[DFT (r2SCAN)] AsAuK2 in No. 152: ρ_calc = 4.47 g cm⁻³, E_coh = 2.59 eV/atom
[DFT (PBE)] Ba2LiO4Sc in No. 36: ρ_calc = 4.74 g cm⁻³, energy above the lowest-energy combination of other phases = 71 meV/atom, E_coh = 5.43 eV/atom
[DFT (PBE)] CuH2K in No. 140: ρ_calc = 2.62 g cm⁻³, energy above the lowest-energy combination of other phases = 70 meV/atom, E_coh = 2.26 eV/atom
[DFT (r2SCAN)] monoclinic CaO5Si2: ρ_calc = 3.64 g cm⁻³, energy above the lowest-energy combination of other phases = 61 meV/atom, E_coh = 6.32 eV/atom